{"formula": "PtSeTe", "sg": "No. 156", "xc": "rev-vdW-DF2", "DOS near E_F (about ±0.2 eV) [states/eV per atom]": 0.334, "⟨v_F⟩ [10⁵ m/s]": 4.931, "G_Hill [GPa]": 33.54, "isotropic Young's modulus in the Voigt–Reuss–Hill (VRH) scheme [GPa]": 84.61, "C11 [GPa]": 158.2, "C12 [GPa]": 52.30}
{"formula": "CuBr2", "sg": "C2/m", "case": "at 3 GPa", "xc": "DFT-LDA", "DOS near E_F (about ±0.2 eV) [states/eV per atom]": 0.925, "⟨v_F⟩ [10⁵ m/s]": 2.883}
{"formula": "B2 AlNi", "sg": "No. 221", "xc": "GGA-PBEsol", "DOS near E_F (about ±0.2 eV) [states/eV per atom]": 0.413, "⟨v_F⟩ [10⁵ m/s]": 7.354, "G_Hill [GPa]": 78.06, "isotropic Young's modulus in the Voigt–Reuss–Hill (VRH) scheme [GPa]": 203.7, "C11 [GPa]": 222.7, "C12 [GPa]": 149.8, "experiment": "shear modulus = 71.5 GPa (B2, 298 K), Young's modulus = 206 GPa (B2), C11 = 204.6 GPa (single crystal), C12 = 135.4 GPa (single crystal)"}
{"formula": "N4Sc3Ti", "sg": "No. 221", "xc": "GGA-PBE", "DOS near E_F (about ±0.2 eV) [states/eV per atom]": 0.169}
{"formula": "Al5InY2", "sg": "No. 139", "xc": "DFT-LDA", "DOS near E_F (about ±0.2 eV) [states/eV per atom]": 0.380}
{"formula": "MoN2Nb", "sg": "No. 164", "case": "uniaxial strain ∥ [0001]: -3%, transverse dimensions constant", "xc": "TPSS", "DOS near E_F (about ±0.2 eV) [states/eV per atom]": 0.368}
{"formula": "Cr2SbTe2", "sg": "No. 194", "xc": "DFT-LDA", "DOS near E_F (about ±0.2 eV) [states/eV per atom]": 0.413, "spin polarization ratio near the Fermi energy [%]": 51.74, "largest local magnetic moment (spin contribution) [μ_B]": 2.704}
{"formula": "GeSi3VW", "sg": "No. 38", "xc": "GGA-PBE", "DOS near E_F (about ±0.2 eV) [states/eV per atom]": 0.338}